Simulation summary

## Ge3S5 [C2/c, no. 15]
r²SCAN+rVV10 results
density ρ: 3.21 g/cc
energy relative to the most stable decomposition products: 23 meV atom⁻¹
cohesive energy of the solid: 3.80 eV/atom

## Sc2WN4 [Fd-3m, no. 227]
r2SCAN results
density ρ: 6.43 g/cc
cohesive energy of the solid: 6.44 eV/atom